Computed values

Li₃TaO₄ in P2/c | DFT (PBE) | magnetization M 0.00 μB per atom
Tl₂CuVCl₆ in P3̄m1 | r2SCAN+U+rVV10 (remark: the magnetic order is undecided) | magnetization M 0.20 μB per atom
BaSrS4 in P4/nbm | DFT (r2SCAN) | magnetization M 0.00 μB per atom
L12 VPd₃ | DFT (r2SCAN) | magnetization M 0.00 μB per atom
Fe₂ScVO₆ in R3 | r2SCAN+U | magnetization M 1.20 μB per atom
CsAg₂PS₄ in I222 | r2SCAN+rVV10 | magnetization M 0.00 μB per atom
Rb₂AgTaS₄ in Fddd | HSEsol | magnetization M 0.00 μB per atom
YHfTaO₆ in P312 | DFT (PBE) | magnetization M 0.00 μB per atom
Ac₂NiTiO₆ in R3̄ | DFT (r2SCAN) | magnetization M 0.00 μB per atom
β′-LiNiPO₄ | hybrid DFT (HSE06) | magnetization M 0.00 μB per atom
Bi2BrCl5 in P21/m | DFT (PBE) | magnetization M 0.00 μB per atom
NaTiH₅ in P4/n | DFT (PBE) | magnetization M 0.00 μB per atom
Na2PtO3 in Fddd | DFT (r2SCAN) | magnetization M 0.00 μB per atom
Sr2Bi2O2Te3 in C2/m | DFT (PBE) | magnetization M 0.00 μB per atom
Ra₃BiO₃Br₃ in P2₁/m | r2SCAN+rVV10 | magnetization M 0.00 μB per atom
CsTaI₆ in R3̄ | rev-vdW-DF2 | magnetization M 0.00 μB per atom